First-principles data

| Crystal | Symmetry | Method | Result |
|---|---|---|---|
| Rb₃UO₄ | Cmmm, #65 | r2SCAN+U shifted to the HSE06 gap | n (E ∥ a, λ = 589 nm) 1.77; refractive index n along [010] at λ = 589 nm 1.90; refractive index along the c axis at 589 nm 1.84 |
| K₂Pt(OH)₆ | P3̄, #147 | r2SCAN+rVV10 shifted to the HSE06 gap | index of refraction at 589 nm for light polarized perpendicular to the c-axis 1.75; refractive index along the c axis at 589 nm 1.80 |
| KLi₂SbS₄ | I4̄2m, #121 | r2SCAN shifted to the HSE06 gap | index of refraction at 589 nm for light polarized perpendicular to the c-axis 2.20; refractive index along the c axis at 589 nm 2.15 |
| Cs2NaAlH6 | R-3m | r2SCAN shifted to the HSE06 gap | index of refraction at 589 nm for light polarized perpendicular to the c-axis 1.86; refractive index along the c axis at 589 nm 1.85 |
| Li₂ThCl₈ | C2/m, #12 | r2SCAN+rVV10 shifted to the HSE06 gap | refractive index n along [010] at λ = 589 nm 1.63; refractive index at 589 nm in a direction 9° from the a axis 1.66; 589 nm index of refraction with vibration direction nearly normal to (001) 1.85 |
| Ca₂AcSbO₆ | Pc, #7 | r2SCAN shifted to the HSE06 gap | 589 nm index of refraction with vibration direction nearly normal to (001) 1.91; refractive index n along [010] at λ = 589 nm 1.92; refractive index at 589 nm in a direction 7° from the a axis 1.93 |
| Li₂EuGeO₄ | I4̄2m, #121 | r2SCAN shifted to the HSE06 gap | index of refraction at 589 nm for light polarized perpendicular to the c-axis 1.95; refractive index along the c axis at 589 nm 2.01 |
| Li₂La₂O₂TeSe | P4mm, #99 | r2SCAN shifted to the HSE06 gap | index of refraction at 589 nm for light polarized perpendicular to the c-axis 2.48; refractive index along the c axis at 589 nm 2.40 |
| TlCuRuCl₆ | P2₁, #4 | r2SCAN+rVV10 shifted to the HSE06 gap | n (E ∥ a, λ = 589 nm) 0.43; refractive index n along [010] at λ = 589 nm 0.93; refractive index along c* at a wavelength of 589 nm 1.66 |
| Na₂LiBiMg₂O₆ | C2/m, #12 | r2SCAN shifted to the HSE06 gap | refractive index along c* at a wavelength of 589 nm 1.84; refractive index n along [010] at λ = 589 nm 1.91; n (E ∥ a, λ = 589 nm) 1.94 |
| Nd₃VO₄Se₃ | Pm, #6 | r2SCAN shifted to the HSE06 gap | refractive index at 589 nm in a direction 53° from the a axis 2.35; n (λ = 589 nm, E at 37° to c) 2.46; refractive index n along [010] at λ = 589 nm 3.16 |
| C₆H₁₅NO₈ | P2₁, #4 | r2SCAN+rVV10 shifted to the HSE06 gap | refractive index at 589 nm for light polarized almost perpendicular to the bc plane 1.52; refractive index n along [010] at λ = 589 nm 1.57; n (λ = 589 nm, E at 3° to c) 1.61 |